Calculations on orthorhombic AuCo$_4$NiSn$_2$ in No. 38 with DFT (PBEsol) yield a magnetization M of 0.42 μB per atom. Calculations on monoclinic GaIn$_3$S$_3$Te in No. 6 with MS-PBEl yield a m$_e$* of 0.38 mₑ. Calculations on tetragonal Ag$_4$Sc$_5$Zn in No. 123 (uniaxial strain ∥ [110]: -4.5%) with PET-OMAD-S (machine-learned potential) yield an energy relative to the unstrained structure of 10.73 meV atom⁻¹ and a uniaxial tensile stress (negative in compression) of -3.865 GPa. Calculations on monoclinic Mo$_2$S$_3$Se$_3$Ta in No. 8 with r²SCAN+D3(BJ) (remark: doubtful: it includes the strain energy of another functional's geometry) yield a ΔH$_f$ of -0.96 eV/atom. Calculations on monoclinic Ag$_3$NiRh$_2$ in No. 12 with DFT-LDA yield a magnetization M of 0.12 μB per atom. With DFT (r2SCAN), we obtain for trigonal N$_3$NbTaV in No. 156 (at a pressure of 12 GPa) a density of states within about 0.2 eV of the Fermi energy of 0.563 states/eV per atom. Calculations on tetragonal CoNiSb$_2$Zr$_2$ in No. 115 (in the Zr$_2$CoNiBi$_2$ lattice) with hybrid DFT (HSE06) yield a density of states within about 0.2 eV of the Fermi energy of 0.320 states/eV per atom. Calculations on cubic AlMn in No. 221 (uniaxial strain ∥ [111]: -0.75%) with hybrid DFT (HSE06) yield a theoretical energy band gap of 0.00 eV. Calculations on tetragonal Ti$_5$W$_2$ in No. 139 with DFT (r2SCAN) yield a mass density of 8.514 g/cm^3, an average nearest-neighbor distance of 2.781 Å, a cell length a of 3.125 Å, a c-axis length of 24.24 Å and a mean first-shell distance at the Ti site of 2.932 Å. Calculations on tetragonal Co$_2$Fe$_5$Ni in No. 139 with EAM (force field) yield an atomic volume of 11.5 A^3/atom. With r²SCAN+rVV10, we obtain for rhombohedral HfMoS$_6$Ta in No. 146 a mass density of 5.781 g/cm^3, an average nearest-neighbor distance of 2.467 Å, a cell length a of 6.058 Å, a c-axis length of 17.57 Å and an average distance from the Ta site to its 6 nearest neighbors of 2.456 Å. With vdW-DF-cx, we obtain for orthorhombic Ag$_2$Al$_6$MoNi in No. 38 a density of states within about 0.2 eV of the Fermi energy of 0.333 states/eV per atom. Calculations on CaScMn2Ge2 in P-3m1 with DFT (r2SCAN) yield a ΔH$_f$ of -0.52 eV/atom. Calculations on orthorhombic CoFe$_4$Ni$_2$ in No. 42 (under biaxial strain of +2% in the (001) plane) with PET-OMat-S (machine-learned potential) yield an atomic volume of 11.6 A^3/atom. Calculations on rhombohedral F$_6$INa in No. 166 with HSE06+BSE yield a binding energy E$_b$ of the lowest-energy direct exciton of 2.329 eV, a first bright exciton energy E$_X$ of 2.692 eV, a lowest photon energy hν with α ≥ 10 μm⁻¹ of 2.575 eV, a R at 589 nm of 7.847 % and a n(589 nm) of 1.778. With PET-OMat-S (machine-learned potential), we obtain for orthorhombic Ir$_7$Pt in No. 42 a bulk modulus B$_0$ of 321 GPa. With PET-OMat-S (machine-learned potential), we obtain for tetragonal InU in No. 123 a ΔH$_f$ of 0.13 eV/atom. Calculations on monoclinic C$_2$H$_6$Hg in No. 14 with rVV10 yield an atomic volume of 10.6 A^3/atom. With SevenNet-l3i5 (machine-learned potential), we obtain for rhombohedral Co$_2$NiZnZr$_4$ in No. 166 a ΔH$_f$ of -0.27 eV/atom. With DFT-LDA, we obtain for orthorhombic C$_3$H$_5$As$_3$O$_8$ in No. 36 (remark: doubtful: it includes the strain energy of another functional's geometry) a ΔH$_f$ of -0.66 eV/atom. Calculations on tetragonal C$_4$H$_{12}$I$_2$CuN$_{20}$ in No. 104 with PBEsol+DMFT yield a long-time d-shell moment in the paramagnet (maximum over sites) of 0.727 Bohr magnetons and a largest equal-time local magnetic moment of any d shell of 0.874 Bohr magnetons. Calculations on tetragonal Mg$_2$N$_4$SiSn in No. 82 with DFT (r2SCAN) yield a m$_e$* of 0.27 mₑ. Calculations on monoclinic Ba$_2$O$_6$YZr in No. 12 (at a pressure of 15 GPa) with MACE-MPA-0 (machine-learned potential) yield an atomic volume of 14.7 A^3/atom. With DFT (PBEsol), we obtain for tetragonal Al$_2$Rh$_2$Y in No. 139 an atomic volume of 17.4 A^3/atom.